Computed values

Calculations on Ne [Im3̄m, #229] with rVV10 (remark: doubtful: two programs disagree under rVV10) yield a volume per atom of 18.3 Å3/atom.